Calculated properties

uncovered (110) surface of TiO2 in the rutile structure, etch step NF3(g) → 2 F (each on 1 Ti) + NF (on 1 O), with the surface's Ti-O parted (NF3 breaking its N-F bond), 1.15 nm² surface cell
functional: HSE06-D3(BJ)//r2SCAN+rVV10
remark: not checked against measurements; sensitive to the slab's thickness
reactant adsorption energy before reaction (negative means binding): -0.39 eV
E(product) − E(separated reactants): -3.68 eV

gaseous PdF(hfac)⁺, doublet, cation of: fluoro(hexafluoroacetylacetonato)palladium
functional: ωB97X-D3(BJ)
center–ligand internuclear distance R(Pd–F): 1.820 Å
minimum Pd–O distance between central atom and ligand: 2.029 Å
longest Pd–O distance from the central atom to a ligand: 2.059 Å
smallest F–Pd–O bond angle: 92 deg
max. bond angle F-Pd-O: 178 deg
O-Pd-O bond angle: 90 deg

gaseous RuCpEt, name: (cyclopentadienyl)(ethyl)ruthenium
functional: G0W0@ωB97X-D3(BJ)//ωB97X-D3(BJ)
remark: not checked against measurements
EB of occupied level 7 (numbered from the HOMO, degenerate levels grouped): 12.5 eV
EB of occupied level 8 (numbered from the HOMO, degenerate levels grouped): 12.9 eV
EB of occupied level 9 (numbered from the HOMO, degenerate levels grouped): 13.1 eV
EB of occupied level 10 (numbered from the HOMO, degenerate levels grouped): 13.4 eV
EB of occupied level 11 (numbered from the HOMO, degenerate levels grouped): 14.0 eV
EB of occupied level 12 (numbered from the HOMO, degenerate levels grouped): 14.8 eV

the reaction AlH(CH3)2* → AlH(CH3)* + CH3* on Al/Ni-terminated NiAl(110) precovered with 2.4 dmap per nm², 1.64 nm² cell, dmap: 1-dimethylamino-2-propoxide
functional: harmonic transition-state theory on optB88-vdW//rev-vdW-DF2
remark: the same calculation in rev-vdW-DF2 missed its lab check on clean surfaces' barriers; the layer has a lower arrangement that the search missed; any barrier to entering the layer is left out
log10 of the reactive sticking probability at 300 °C, assuming no blocking by the layer: 0.0

3R-molybdenum disulfide, Ca incorporated on the Mo sublattice
functional: HSE06
remark: a further charge may be stable; a charge may not be stable
lower limit of the stable charge states: -3 e

α-alumina (R-3c), complex of F incorporated on the O sublattice and Y incorporated on the Al sublattice, charge 0, spin 1/2, about C1 symmetry, nucleus: Al with 5 O at 1.78 to 2.11 Å, 2.73 Å from the atom with the most spin
functional: PBEsol on HSE06 geometries
remark: this charge is never the stable one; the isotropic part lacks core polarization
²⁷Al isotropic hyperfine coupling constant: 716 MHz
²⁷Al anisotropic hyperfine constant b (A∥ = a + 2b): 29.0 MHz

GaF3(01-12) with one added GaF3 unit, reaction Ga(PMe3)* + 3 F* → GaF3(PMe3)(g) at the added Ga atom (originally bonded to 6 F), 2.01 nm² cell
functional: HSE06-D3(BJ)//r2SCAN+rVV10
remark: not checked against measurements; a state may be metastable
desorption energy of the etching product: 2.84 eV

gas-phase reaction W(NH2)Cl4 + NH3 → W(NH2)2Cl3 + HCl
functional: transition-state theory with Eckart tunneling on PBE0-D3(BJ)//ωB97X-D3(BJ)
remark: the same calculation in ωB97M-V missed its lab check on rates; strong spin-orbit coupling is left out
decadic logarithm of the reaction rate constant in cm³ per molecule per second at 100 °C in the high-pressure limit: -17.3
decadic logarithm of the reaction rate constant in cm³ per molecule per second at 200 °C in the high-pressure limit: -16.5
decadic logarithm of the reaction rate constant in cm³ per molecule per second at 300 °C in the high-pressure limit: -15.9
decadic logarithm of the reaction rate constant in cm³ per molecule per second at 400 °C in the high-pressure limit: -15.5

amorphous In-Zn oxide (In:Zn = 1:2), O atom (neighbours Zn at 1.97 Å (which has 4 O), Zn at 1.98 Å (4 O), Zn at 2.00 Å (4 O), Zn at 2.02 Å (4 O)), defect-free, quenched sample 1, 1 eV broadening, energy scale calibrated to ZnO's measured peak
functional: LAK with a full core hole on r2SCAN geometries
remark: not checked against measurements; a learned potential made the glass
X-ray absorption cross-section σ at O K-edge peak 1 of 2: 1.08 Mb
O K-edge absorption cross section at the 2nd of 2 peaks: 1.12 Mb

amorphous InGaZnO4 surface at a coverage of 6.9 OH per nm², Al atom (in AlCl; bonded to Cl, and to 3 O of the surface) of the adsorbed product of the step O-H* + O-AlCl2* → (O)2AlCl* + HCl (earlier: AlCl3 monomer binds at O-H and loses Cl as HCl), adsorbed at an areal density of 0.86/nm²
functional: PBEsol ΔSCF on r2SCAN+rVV10 geometries
remark: its lab check passed, but had no case like this; one small patch, and a learned potential made the glass; the surface is metastable, as it has a lower form; its calibration, in a metal, may not carry over; the product may have lower forms
Al 2p3/2 BE (vs. E_vac of the adsorbate-free surface, one-point calibration to experiment): 78.24 eV

gas-phase protolysis WH2Cp2 + HN(CH3)2 → WH(N(CH3)2)Cp2 + H2
functional: ωB97X-D3(BJ)
activation entropy at 298 K and 1 bar relative to the separated reactants on the singlet surface: -178.2 J/(mol K)
zero-point energy of the singlet transition state relative to the separated reactants: -5.0 kJ mol⁻¹

silanol-terminated SiO2 (α-cristobalite, (101) face) with 4.9 single ≡Si–OH sites per nm², C atom (in C4H11GaN2; bonded to 2 H and N) of the adsorbed product of the step O-Ga(NMe2)2* + H → O-Ga(NMe2)(NMeCH2)* + H2 (earlier: Ga(NMe2)3 monomer binds at O-H and loses NMe2 as HNMe2), adsorbed at an areal density of 0.61/nm²
functional: HSE06 ΔSCF on r2SCAN+rVV10 geometries
remark: not checked against measurements; the product may have lower forms
core-level C 1s binding-energy shift (relative to C bonded to 3 H and N in gaseous Ga(NMe2)3): -0.80 eV

CH3 adsorbed on the Al-terminated Al3Ti(110) surface precovered with 17.1 Al atoms/nm², surface cell area 1.4 nm²
functional: rev-vdW-DF2
remark: this method missed its lab check on clean surfaces
adsorption energy E_ads (negative = bound): -1.99 eV
adsorption energy difference from the bare surface (positive if weaker): -0.06 eV

reaction Al(C2H5)(Cp)* → Al(Cp)* + C2H5* on Al-terminated Ni2Al3(10-11)
functional: harmonic transition-state theory on optB88-vdW//rev-vdW-DF2
remark: the same calculation in rev-vdW-DF2 missed its lab check on barriers; an adsorbate's ring lies on the surface, and has nearly left its metal; the barrier may be far too high, as the path may not begin at the reactant's lowest pose
lg(k_fwd/s⁻¹) at 200 °C: 5.5
lg(k_fwd/s⁻¹) at 300 °C: 6.7
lg(k_fwd/s⁻¹) at 400 °C: 7.6

Mg at the coincidence-lattice interface between Rh(111) and Si-terminated 3C-SiC(111), solute coverage 1 atom per 0.75 nm², 4:3 coincidence cell, 30° rotation, SiC strained 0.7% and 0.7%
functional: GGA-PBEsol
remark: the same calculation in r2SCAN missed its lab check; an idealized interface, with no sites tried inside the SiC; the conductor would break within itself first; includes a transfer of charge that parted faces wouldn't have
Rice-Wang embrittlement energy per solute atom, signed negative for embrittlers and positive for cohesion enhancers, solute ending up on the SiC fracture surface: -0.46 eV

Ga_Zn-doped MgZnO2 (Pmc2_1, 3.12% of Zn sites, 6.6×10^20 cm^-3), ordered alloy, neutral dopants in a periodic supercell, undoped r2SCAN lattice parameters, without SOC
functional: LAK on r2SCAN geometries
remark: not checked against measurements
change in VBM energy due to doping, with the host atom cores as reference: -0.009 eV
fraction of spectral weight preserved at the valence band edge: 94 %
Ga-projected weight of the valence-band edge: 0.0 %
CBM shift upon doping, with host-core alignment: -0.063 eV
remaining spectral weight at the bottom of the conduction band: 99 %
CBM weight on Ga: 2.3 %

single Ag atom adsorbed at the B step edge (triangular microfacet) of Ir(111)
functional: transition-state theory on r2SCAN+rVV10
remark: this method missed its lab check on barriers; the program warned about an electronic state; only a scale, as the barrier is under 3 kT
adatom jump rate per path on the terrace at 250 °C: 1.1e+11 s⁻¹
adatom jump rate per path on the terrace at 400 °C: 2e+11 s⁻¹

tetragonal (P42/nmc) Hf0.25Zr0.75O2 with Ti on 6.25% of the cation sites, stress-free, one quasi-random Zr23Hf7Ti2O64 cell
functional: r2SCAN+rVV10
cell volume divided by the number of cation sites: 33.35 Å3

polar orthorhombic HfO2 (Pca2₁) with N on 3.12% of anion sites, charge-compensated by vacancies on 1.56% of O sites, Hf32O61N2 supercell, 0% biaxial strain in the (001) film plane, monodomain, long axis in direction 1 and fluorite-referenced polarization in direction 3
functional: r2SCAN+rVV10
remark: not checked against measurements
C11: 412 GPa
C22: 413 GPa
C33: 417 GPa
C23: 138 GPa
C13: 123 GPa
C12: 160 GPa

Cu2Al3 (P-3m1), freestanding 0.61-nm-thick (11-20)-oriented thin film, thickness of 3 atomic planes
functional: RPBE on rescaled r2SCAN geometries
remark: this method missed its lab check on elements' work functions
WF: 4.41 eV

Al_Mg-doped MgZnO2 (Pmc2_1, 3.12% of Mg sites, 6.6×10^20 cm^-3), ordered alloy, neutral dopants in a periodic supercell, undoped r2SCAN lattice parameters, without SOC
functional: TASK on r2SCAN geometries
remark: the same calculation in HSE06 missed its lab check
Fermi level position above the VBM: 4.383 eV
increase in the optical absorption threshold energy: 0.610 eV
electron conductivity effective mass: 0.458 m0
Drude plasma frequency: 1.41 eV

ordered Hf0.5Zr0.5O2 (Pc), interstitial N, spin magnetic moments of 0 and 1 μB in charge states +3 and +2, respectively, metastable in charge state +3
functional: r²SCAN
remark: a lower electronic state was found; such values missed their lab check
lattice relaxation energy in charge state +3, starting from the relaxed structure of charge state +2: 1.13 eV
Huang–Rhys factor in charge state +3, starting from the geometry of charge state +2: 27
effective phonon energy ħΩ in charge state +3, along the +3/+2 configuration coordinate: 36 meV
lattice relaxation energy in charge state +2, starting from the relaxed structure of charge state +3: 1.28 eV
Huang–Rhys factor in charge state +2, starting from the geometry of charge state +3: 28
effective phonon energy ħΩ in charge state +2, along the +3/+2 configuration coordinate: 40 meV

otherwise clean InSb(110), reaction AsH3(g) + Cl* → AsH2* + HCl(g) (exchange with a surface group; the molecule's H atom bonds to the surface group's Cl atom, and the rest of the molecule stays on the surface) at a surface In atom, a neighbouring Sb bears H, 1.80 nm² cell
functional: r2SCAN+rVV10
d(H–Cl) at the TS (bond formed): 1.52 Å
transition-state interatomic distance of the As–H bond broken in the reaction: 1.94 Å
transition-state interatomic distance of the In–Cl bond broken in the reaction: 2.92 Å
lower bound on ν_imag at the transition state: 580 cm^-1

thermal-mode ALD of Mo5Si3, step 1 MoOCl4, step 2 SiCl4, step 3 H2, on the Si-terminated Mo5Si3(110) growth surface, doses: 10 Pa for 2 s then 100 Pa for 10 s then 100 Pa for 10 s, with 5 s purges
functional: a mean-field microkinetic model on RPBE//rev-vdW-DF2 (worse than guessing on published processes)
remark: this model missed its lab check; saturation is unsure, as dense layers rebuild the surface; etching; that may be false, as this functional puts deposition too far uphill; the amount may depend on the film's assumed reach; etching may be this functional's error
net Mo gain per ALD cycle at a substrate temperature of 400 °C: -9.4 atoms/nm²
net Si gain per ALD cycle at a substrate temperature of 400 °C: -5.6 atoms/nm²